First-principles data

## diamond cubic Si, B_Si-Zn_Si complex, charge 0, spin 1/2, about Cs symmetry, nucleus: Si with 4 Si at 2.36 to 2.37 Å, 3.81 Å from the atom with the most spin, mean of 2 alike, the higher in isotropic coupling's size of 2 such
PBEsol on HSE06 geometries results
remark: the ground state is unsure; probably depends on the cell's size
N↑ − N↓ in the atom's Voronoi cell: 0.024 electrons

## sapphire (Al2O3), Zn_Al, charge 0, spin 1/2, about C1 symmetry, nucleus: Al with 6 O at 1.85 to 1.96 Å, 1.89 Å from the atom with the most spin
PBEsol on HSE06 geometries results
remark: not a gapped ground state in this method
N↑ − N↓ in the atom's Voronoi cell: -0.001 electrons

## zinc-blende SiGe (#216), P_Si-H_i complex, an ordered alloy, charge +1, spin 1/2, about C3v symmetry, nucleus: Si with 4 Ge at 2.36 to 2.40 Å, 2.36 Å from the atom with the most spin, mean of 3 alike
PBEsol on HSE06 geometries results
remark: this charge is never the stable one
N↑ − N↓ in the atom's Voronoi cell: 0.021 electrons

## 4H-SiC (#186), Zn_Si, 4H polytype, charge 0, spin 1, on the hexagonal site of Si, about Cs symmetry, nucleus: C with 3 Si at 1.85 to 1.87 Å and 1 Zn at 2.12 Å, with the most spin
r2SCAN on HSE06 geometries results
N↑ − N↓ in the atom's Voronoi cell: 0.387 electrons